HSE06 gives monoclinic Cl₁₂Mn₅V in C2/m a computed electronic band gap of 3.6 eV.